Computed values

According to ωB97X-D3(BJ), the precursor complex in the gas-phase ligand metathesis of TaCl5 with SiH(CH3)3 giving TaHCl4 and SiCl(CH3)3 (multiplicity: singlet) has a Ta–Cl distance (bond broken in the reaction) of 2.33 Å, a Ta-Cl MBO (bond broken on reaction) of 1.10, a Si–H distance (bond broken in the reaction) of 1.52 Å, a Si-H MBO (bond broken on reaction) of 0.58, a Ta–H separation for the bond created by the reaction of 1.98 Å and a Ta-H MBO (bond formed on reaction) of 0.30.
According to r2SCAN, the Ta-Cl complex formed by replacing two Cu atoms with one Ta and one Cl in Cu (#225) (supercell size: 108 sites) has a distance between the tantalum and chlorine atoms in the most energetically favorable arrangement found of 4.96 Å.
At the ωB97X-D3(BJ) level, gaseous TaCl(NH2)⁺ (triplet, cation of: amidochlorotantalum) (remark: a ground state's spin is unsure) shows a distance between the tantalum and chlorine atoms of 2.215 Å, a distance between the tantalum and nitrogen atoms of 1.904 Å and a ∠Cl–Ta–N of 120 degrees.
According to ωB97X-D3(BJ), gaseous TaCl3(OtBu)⁻ (singlet, anion of: (tert-butoxo)trichlorotantalum) has a center–ligand internuclear distance R(Ta–Cl) of 2.387 Å, a distance between the tantalum and oxygen atoms of 1.865 Å, a minimum bond angle θ(Cl–Ta–Cl) of 89 degrees, a maximum Cl-Ta-Cl angle of 177 degrees, a smallest angle subtended at tantalum by its chlorine and oxygen neighbours of 90 degrees and a largest ∠Cl–Ta–O of 175 degrees.
According to ωB97X-D3(BJ), gaseous TaCl4⁻ (triplet, anion of: tantalum tetrachloride) (remark: a ground state's spin is unsure) has a center–ligand internuclear distance R(Ta–Cl) of 2.376 Å, a minimum bond angle θ(Cl–Ta–Cl) of 109 degrees and a maximum Cl-Ta-Cl angle of 110 degrees.
At the ωB97X-D3(BJ) level, the gas-phase adduct of TaCl5 with N2H4 preceding protonolysis to Ta(NH2NH)Cl4 and HCl (multiplicity: singlet) shows a Ta–Cl distance (bond broken in the reaction) of 2.33 Å, a Ta-Cl MBO (bond broken on reaction) of 1.09, a H–N distance (bond broken in the reaction) of 1.02 Å, a H-N MBO (bond broken on reaction) of 0.98, a Ta–N separation for the bond created by the reaction of 2.33 Å and a Ta-N MBO (bond formed on reaction) of 0.53.
According to ωB97X-D3(BJ), an intermediate of the gas-phase ligand exchange TaCl5 + Al(N(CH3)2)3 → Ta(N(CH3)2)Cl4 + Al(N(CH3)2)2Cl (singlet, both breaking and forming bonds present) has a Ta–Cl distance (bond broken in the reaction) of 2.53 Å, a Ta-Cl MBO (bond broken on reaction) of 0.62, an Al–N distance (bond broken in the reaction) of 1.98 Å, an Al-N MBO (bond broken on reaction) of 0.58, a Ta–N separation for the bond created by the reaction of 2.21 Å and a Ta-N MBO (bond formed on reaction) of 0.67.